Calculations on the (1 0 0) surface of Fe8Mn [I4/mmm, No. 139] with r²SCAN yield an E_surf of 2.3 J/m^2.